Computed values

electron-induced dipolar dissociation (DD) of an isolated SrBr molecule into Sr⁺ and Br⁻ by ωB97M-V//ωB97X-D3(BJ) (remark: not checked against measurements) => thermochemical threshold energy at 0 K 6.00 eV
electron-induced dipolar dissociation of gaseous GaF3 into F⁻ and GaF2⁺ by ωB97M-V//ωB97X-D3(BJ) (remark: not checked against measurements) => thermochemical threshold energy at 0 K 11.00 eV
electron-impact cracking of MnH(CO)2 gas to Mn(CO)2⁺ + H + 2e⁻ by B2GP-PLYP-D3(BJ)//ωB97X-D3(BJ) (remark: not checked against measurements; a ground state's spin is unsure; spin-contaminated) => thermochemical threshold energy at 0 K 8.53 eV
gas-phase dissociative ionization e⁻ + Al(OEt) → Al⁺ + OEt + 2 e⁻ by ωB97M-V//ωB97X-D3(BJ) (remark: not checked against measurements; a structure keeps a stray imaginary mode) => thermochemical threshold energy at 0 K 10.70 eV
the gas-phase dissociative electron attachment e⁻ + SeCl(NCO) → SeCl⁻ + NCO by ωB97M-V//ωB97X-D3(BJ) (remark: not checked against measurements) => thermochemical threshold energy at 0 K 0.04 eV
gas-phase dissociative electron attachment e⁻ + SiMe2Ph → SiMePh + CH3⁻ by r2SCAN-D4//ωB97X-D3(BJ) (remark: not checked against measurements) => thermochemical threshold energy at 0 K 2.90 eV
the gas-phase dissociative electron attachment e⁻ + CoO(OH) → Co(OH)⁻ + O by PBE0-D3(BJ)//ωB97X-D3(BJ) (remark: not checked against measurements) => thermochemical threshold energy at 0 K 3.21 eV
gas-phase dissociative ionization e⁻ + SiCl3(StBu) → SiCl2(StBu)⁺ + Cl + 2 e⁻ by r2SCAN-D4//ωB97X-D3(BJ) (remark: not checked against measurements) => thermochemical threshold energy at 0 K 11.37 eV
formation of the O⁺/IrF4⁻ ion pair in electron collisions with free IrOF4 molecules by B2GP-PLYP-D3(BJ)//ωB97X-D3(BJ) (remark: not checked against measurements) => thermochemical threshold energy at 0 K 12.41 eV
electron-induced dipolar dissociation of gaseous FeOF into F⁻ and FeO⁺ by r2SCAN-D4//ωB97X-D3(BJ) (remark: not checked against measurements; a ground state's spin is unsure) => thermochemical threshold energy at 0 K 10.43 eV
gas-phase dissociative ionization e⁻ + Nb(OMe)2 → Nb(OMe) + OCH3⁺ (rearranged) + 2 e⁻ by r2SCAN-D4//ωB97X-D3(BJ) (remark: not checked against measurements) => thermochemical threshold energy at 0 K 12.39 eV
electron-induced dipolar dissociation (DD) of an isolated TiH molecule into Ti⁺ and H⁻ by r2SCAN-D4//ωB97X-D3(BJ) (remark: not checked against measurements) => thermochemical threshold energy at 0 K 8.42 eV
MoO2F + Cl⁻ channel of DEA to gaseous MoO2FCl by CCSD(T)//ωB97X-D3(BJ) (remark: not checked against measurements; some of this molecule's thresholds have a large triples correction) => thermochemical threshold energy at 0 K 0.71 eV
gas-phase EI fragmentation pathway HfCl4(OH2) + e⁻ → HfCl3(OH2) + Cl⁺ + 2e⁻ by PBE0-D3(BJ)//ωB97X-D3(BJ) (remark: not checked against measurements) => thermochemical threshold energy at 0 K 18.07 eV
the gas-phase ion-pair formation e⁻ + CHClBr2 → CHBr2⁺ + Cl⁻ + e⁻ by CCSD(T)//ωB97X-D3(BJ) (remark: not checked against measurements) => thermochemical threshold energy at 0 K 7.70 eV
the gas-phase dissociative electron attachment e⁻ + GaCl(NEtMe) → GaCl + NEtMe⁻ by r2SCAN-D4//ωB97X-D3(BJ) (remark: not checked against measurements) => thermochemical threshold energy at 0 K 0.34 eV